Calculated properties

At the LAK on r2SCAN geometries level, the 12 Ga atoms in amorphous In-Ga-Zn oxide (In:Ga:Zn = 3:1:2) (defect-free, quenched sample 4) (remark: such values missed their lab check; a learned potential made the glass) shows a mean size of the quadrupole coupling C_Q of ⁷¹Ga (over all) of 16.4 MHz, a mean size of the quadrupole coupling C_Q of ⁷¹Ga (over the 9 bonded to 4 O) of 15.5 MHz and a mean size of the quadrupole coupling C_Q of ⁷¹Ga (over the 3 bonded to 5 O) of 19.4 MHz. At the transition-state theory on r2SCAN+rVV10 level, MoOCl4 adsorbed on (0001) face of ruthenium with atomic oxygen adsorbed in one of every four hcp hollows (2×2 periodicity) (A = 1.01 nm² per cell) (remark: not checked against measurements) shows a Arrhenius activation energy of molecular desorption (250 °C) of 3.41 eV, a log10 of the prefactor of molecular desorption in s⁻¹ (250 °C) of 18.0, a log10 of the rate constant of molecular desorption in s⁻¹ (150 °C) of -22.6, a log10 of the rate constant of molecular desorption in s⁻¹ (250 °C) of -14.8, a log10 of the rate constant of molecular desorption in s⁻¹ (350 °C) of -9.5 and a log10 of the rate constant of molecular desorption in s⁻¹ (450 °C) of -5.8. According to rev-vdW-DF2//PBE0-D3(BJ), the gas-phase reaction SiBrCl3 → SiCl3 + Br has a reaction enthalpy at 298 K of 361.6 kJ/mol. At the GGA-PBEsol level, a niobium substitutional on aluminum in corundum (aluminum oxide) (charge state +2) shows an on-site force constant of Nb (softest direction) of 29.1 eV/Å², an on-site force constant of Nb (intermediate direction) of 37.7 eV/Å² and an on-site force constant of Nb (stiffest direction) of 37.7 eV/Å². At the ωB97M-V/C-PCM//B3LYP-D4 level, the conversion of HF + Si(OH)3(OP(O)(OH)2) to P(O)F(OH)2 + Si(OH)4 in water (1 M undissociated species in pure water, implicit solvent only) (remark: checked against only a few measurements) shows a Gibbs energy of reaction at 25 °C of -10.0 kJ/mol. According to r2SCAN+rVV10, the etch step (*Si)3Si• + HCl(g) → (*Si)3SiCl + H(g) (the dangling bond taking Cl from HCl) on H-covered Si(111) with one adatom bound to each topmost Si (simulation cell of 1.15 nm²) (remark: its k-points omit Γ, so the gap may be too wide) has a lowest unoccupied level of the slab (after the step, with any gaseous product gone, relative to vacuum) of -3.83 eV. According to optB88-vdW//rev-vdW-DF2, CH2CCH* on the Si-terminated RhSi(011) surface (MnP structure type, axes b < a < c) (remark: the same calculation in rev-vdW-DF2 missed its lab check) has a formation energy (against CH4(g) and H2(g)) of 3.59 eV. According to r²SCAN, an In atom (bonded to 5 O; 3.02 Å from the defect) at an O vacancy holding one H (charge -1; as H on metal; the missing O was bonded to 1 In, 1 Ga and 2 Zn; nearest metals Zn at 1.9 Å, Zn at 2.1 Å, In at 2.7 Å, Ga at 2.7 Å and Zn at 3.1 Å) in InGaZnO4 in the amorphous phase (remark: such values missed their lab check, which had only other elements; a learned potential made the glass; metals trap two of the electrons, and in HSE06 such forms are almost never as stable as charge +1) has a quadrupole coupling C_Q of ¹¹⁵In of 237 MHz and a field-gradient asymmetry η of 0.56. According to TASK, Heusler AlCu2Zr (remark: not checked against measurements) has a ballistic conductance per area (across the (001) plane) of 0.564 ×10¹⁵ S/m², a ballistic conductance per area (across the (110) plane) of 0.602 ×10¹⁵ S/m², a ballistic conductance per area (across the (111) plane) of 0.641 ×10¹⁵ S/m² and a ballistic conductance per area (mean over all planes) of 0.607 ×10¹⁵ S/m². At the CCSD(T)//ωB97X-D3(BJ) level, gaseous MoCl(NH2) (name: amidochloromolybdenum) (remark: not checked against measurements; a ground state's spin is unsure) shows an adiabatic electron affinity of 1.20 eV and an anion vertical detachment energy of 1.63 eV. According to HSE06 + Boltzmann transport with a constant mean free path, vanadium aluminum carbide MAX phase (P63/mmc, No. 194) (r2SCAN lattice parameters and atomic positions) (remark: the same calculation in r2SCAN missed its lab check; so anisotropic that a polycrystal's value can lie far from the mean) has an apparent carrier density from the size of the mean Hall coefficient at 295 K of 5.12 ×10²² cm⁻³ and a Hall mobility at 295 K per nm of mean free path of 1.06 cm²/(V s). At the transition-state theory on rev-vdW-DF2//r2SCAN+rVV10 level, the reaction O-H* + MoOCl4 → O-MoOCl3* + HCl on amorphous SiO2 with 4.1 OH/nm² (10 Pa gas pressure, 1.45 nm² cell) (remark: this method missed its lab check on sticking probabilities; one patch of a glass that a learned potential made; the slab has a lower form) shows a log10 of the net rate per site in s⁻¹, ignoring competing reactions (150 °C) of 2.4, a log10 of the net rate per site in s⁻¹, ignoring competing reactions (250 °C) of 1.9, a log10 of the net rate per site in s⁻¹, ignoring competing reactions (350 °C) of 1.4 and a log10 of the net rate per site in s⁻¹, ignoring competing reactions (450 °C) of 1.1.